Computed values

2H-SnS$_{2}$ (P-3m1), shear strain of +3.6% between the [1-100] and [11-20] directions
functional: DFT (LDA)
electron effective mass: 0.42 m_0

rhombohedral Hg$_{2}$Mg$_{3}$S$_{4}$Se (R3m), with the lattice vectors of Pb$_{2}$Mg$_{3}$S$_{4}$Se
functional: DFT-r2SCAN
electron effective mass: 0.14 m_0

Tl2GeSe3 (P-1), -0.75% biaxial strain in the (001) plane
functional: DFT-r2SCAN
electron effective mass: 0.42 m_0

tetragonal Na$_{2}$SeCl$_{2}$Br$_{4}$ (I4/m)
functional: DFT-PBEsol
electron effective mass: 0.80 m_0

orthorhombic Ga$_{2}$TaSbO$_{8}$ (Cmmm)
functional: DFT-PBEsol
electron effective mass: 0.56 m_0

tetragonal Tl$_{4}$WO$_{5}$ (I4)
functional: DFT-r2SCAN
electron effective mass: 0.36 m_0

monoclinic Al$_{4}$InGaP$_{4}$As$_{2}$ (Cm), uniaxial [001] strain of +4.5%
functional: DFT-r2SCAN
electron effective mass: 0.35 m_0

C26H16Se2 (P2/c)
functional: r²SCAN+D4
electron effective mass: 2.38 m_0